Task: estimate the DFT (r2SCAN) result for KNa2SbI6 in No. 83.
Answer: harmonic average of the effective mass of holes over crystal directions 0.635 m_0

Task: estimate the LAK result for LiGaSiO4 in C2/m.
Answer: harmonic average of the effective mass of holes over crystal directions 1.695 m_0

Task: estimate the DFT (PBEsol) result for TaNbO5 (tantalum niobium oxide) in No. 10 (+2.25% shear strain between [010] and [100]) (remark: doubtful).
Answer: harmonic average of the effective mass of holes over crystal directions 2.023 m_0

Q: What does DFT (PBEsol) give for aluminum niobate (AlNbO4) in No. 119?
A: The harmonic average of the effective mass of holes over crystal directions is 2.560 m_0, the modulus of rigidity (Hill average) is 67.16 GPa, the Hill Young's modulus EH is 179.7 GPa, the second-order elastic constant C11 is 363.8 GPa and the second-order elastic constant C12 is 119.8 GPa.

Task: estimate the PW91 result for Mg4Al6O12S in No. 217 (on the lattice of Cd4Al6O12S) (remark: doubtful).
Answer: harmonic average of the effective mass of holes over crystal directions 8.001 m_0

Task: estimate the DFT (PBEsol) result for ordered Mg0.5Cd0.25Zn0.25S in No. 6 (+2.25% biaxial strain in the (010) plane).
Answer: harmonic average of the effective mass of holes over crystal directions 0.447 m_0, strain-induced change in total energy 6.913 meV/atom and direction-averaged in-plane stress σip (positive for tension) 2.318 GPa

Task: estimate the DFT (PBEsol) result for Cu2InAlO4 in P2/m.
Answer: harmonic average of the effective mass of holes over crystal directions 1.123 m_0, modulus of rigidity (Hill average) 54.73 GPa, Hill Young's modulus EH 146.9 GPa, VRH Poisson's ratio 0.342 and speed of sound (longitudinal, polycrystalline) 6.231 km s⁻¹

Task: estimate the DFT (r2SCAN) result for sodium bismuth titanate (NaBiTi2O6) in No. 99.
Answer: harmonic average of the effective mass of holes over crystal directions 0.516 m_0

Q: What does DFT (PBEsol) give for ordered InGa0.5Al0.5S3 in No. 8 (+2% biaxial strain in the (010) plane)?
A: The harmonic average of the effective mass of holes over crystal directions is 0.712 m_0, the strain-induced change in total energy is 3.459 meV/atom and the direction-averaged in-plane stress σip (positive for tension) is 1.419 GPa.

Task: estimate the GFN1-xTB (tight binding) result for ordered W0.5Mo0.5S0.5Se1.5 in No. 31 (+1% biaxial strain in the (010) plane).
Answer: harmonic average of the effective mass of holes over crystal directions 1.185 m_0

Task: estimate the DFT (PBE) result for Ge3SnTi2O9 in No. 123.
Answer: harmonic average of the effective mass of holes over crystal directions 1.374 m_0

Q: What does RPBE give for titanium dioxide (TiO2) in No. 225 (on the lattice of ZrO2)?
A: The harmonic average of the effective mass of holes over crystal directions is 0.569 m_0.
As measured, unstrained TiO2 (anatase, I41/amd) has a hole mass of 0.8 m_e.

Q: What does PBEsol+D3 give for InSbSe3 in No. 160 (-1.5% biaxial strain in the (0001) plane)?
A: The harmonic average of the effective mass of holes over crystal directions is 0.284 m_0, the strain-induced change in total energy is 3.440 meV/atom and the direction-averaged in-plane stress σip (positive for tension) is -1.460 GPa.

Q: What does DFT (PBEsol) give for Sn3GeSi2N8 in Pm (remark: doubtful)?
A: The harmonic average of the effective mass of holes over crystal directions is 2.236 m_0.

Q: What does PBE+D3(BJ) give for lithium tetrabromogallate (LiGaBr4) in No. 65 (on the lattice of LiAlBr4)?
A: The harmonic average of the effective mass of holes over crystal directions is 1.052 m_0.

Q: What does DFT (PBEsol) give for ordered Sn0.5Ge0.5S2 in No. 82 (+2.4% uniaxial strain along [100], other dimensions held) (remark: doubtful)?
A: The harmonic average of the effective mass of holes over crystal directions is 0.581 m_0.

Task: estimate the DFT (r2SCAN) result for wurtzite-stannite MgCu2SiSe4 (-4.5% uniaxial strain along [100], other dimensions held).
Answer: harmonic average of the effective mass of holes over crystal directions 0.547 m_0, strain-induced change in total energy 15.33 meV/atom and uniaxial stress σ (positive in tension) -4.982 GPa

Q: What does DFT (r2SCAN) give for Hf2Si3C5 in No. 160?
A: The harmonic average of the effective mass of holes over crystal directions is 0.493 m_0.

Q: What does optB88-vdW give for ordered MoS1.5Se0.5 in No. 11 (+1% uniaxial strain along [010])?
A: The harmonic average of the effective mass of holes over crystal directions is 0.749 m_0.

Q: What does DFT (PBE) give for Sc2AlGa3N6 (scandium aluminum gallium nitride) in No. 8 (remark: doubtful)?
A: The harmonic average of the effective mass of holes over crystal directions is 0.549 m_0.

Task: estimate the revPBE result for tantalum dioxybromide (TaO2Br) in No. 123 (remark: doubtful).
Answer: harmonic average of the effective mass of holes over crystal directions 1.896 m_0

Task: estimate the DFT (PBE) result for In3GaAl2N6 (indium gallium aluminum nitride) in No. 8 (+2% biaxial strain in the (100) plane).
Answer: harmonic average of the effective mass of holes over crystal directions 0.323 m_0, strain-induced change in total energy 8.220 meV/atom and direction-averaged in-plane stress σip (positive for tension) 4.945 GPa

Task: estimate the DFT-LDA result for Ca2BiVO6 in I4/m.
Answer: harmonic average of the effective mass of holes over crystal directions 0.303 m_0

Q: What does DFT (PBE) give for Li2MgNb2O7 in I4/mmm (remark: doubtful)?
A: The harmonic average of the effective mass of holes over crystal directions is 2.086 m_0.

Q: What does DFT (PBEsol) give for phosphorus pentasulfide (P2S5) in No. 43 (remark: doubtful)?
A: The harmonic average of the effective mass of holes over crystal directions is 1.278 m_0.

Task: estimate the DFT (PBE) result for ordered Sn0.5Ge0.5O2 in No. 65 (+1.5% biaxial strain in the (010) plane) (remark: doubtful: the gap is so narrow that the bands may be inverted).
Answer: harmonic average of the effective mass of holes over crystal directions 1.430 m_0

Task: estimate the DFT-LDA result for GeSi3O8 in Pmmm (at 5 GPa).
Answer: harmonic average of the effective mass of holes over crystal directions 1.237 m_0

Q: What does DFT-LDA give for β-Pb3P2O8 in No. 166 (+1% biaxial strain in the (11-20) plane) (remark: doubtful)?
A: The harmonic average of the effective mass of holes over crystal directions is 1.720 m_0.

Task: estimate the PBE+D3(BJ) result for ordered AlP0.75As0.25 in No. 38.
Answer: harmonic average of the effective mass of holes over crystal directions 0.313 m_0, modulus of rigidity (Hill average) 46.75 GPa, Hill Young's modulus EH 118.3 GPa, VRH Poisson's ratio 0.265 and empirically estimated Vickers hardness 7.059 GPa

Task: estimate the PBE+D3(BJ) result for ordered W0.5Mo0.5SSe in No. 8 (-0.75% biaxial strain in the (100) plane).
Answer: harmonic average of the effective mass of holes over crystal directions 0.816 m_0, strain-induced change in total energy 1.790 meV/atom and direction-averaged in-plane stress σip (positive for tension) -1.954 GPa

Task: estimate the DFT (PBE) result for Cs2CdSe2O6 in No. 166 (+0.75% biaxial strain in the (10-10) plane) (remark: doubtful).
Answer: harmonic average of the effective mass of holes over crystal directions 6.055 m_0

Task: estimate the RPBE result for La2Zr2O7 in Fd-3m (+1.5% uniaxial strain along [001]) (remark: doubtful).
Answer: harmonic average of the effective mass of holes over crystal directions 0.819 m_0